Simulation summary

Q: What does r2SCAN+rVV10 give for a Si atom (in C4H12NSi; bonded to N and 2 C, and to O of the surface) of the adsorbed product of the step O-H* + SiMe2(NMe2)2 → O-SiMe2(NMe2)* + HNMe2 on hydroxylated monoclinic HfO2 (-111) facet with 2.3 terminal OH and 2.3 μ-OH groups per nm² (adsorbed at an areal density of 0.76/nm²) (remark: the product may have lower forms)?
A: The bond length Si-N is 1.82 Å, the bond length Si-C is 1.87 Å, the bond length Si-O (to the surface) is 1.62 Å and the height above the adsorbate-free surface's top heavy atom is 1.1 Å.

Task: estimate the r2SCAN+rVV10 result for a Si atom (in C4H12NSi; bonded to N and 2 C, and to N of the surface) of the adsorbed product of the step N-H* + SiMe2(NMe2)2 → N-SiMe2(NMe2)* + HNMe2 on β-Si3N4(0001) with 6.0 NH2 and 6.0 NH per nm² (coverage 0.67 per nm²) (remark: the product may have lower forms).
Answer: bond length Si-N 1.74 Å, shortest bond length Si-C 1.87 Å, longest bond length Si-C 1.88 Å, bond length Si-N (to the surface) 1.72 Å and height above the adsorbate-free surface's top heavy atom 1.7 Å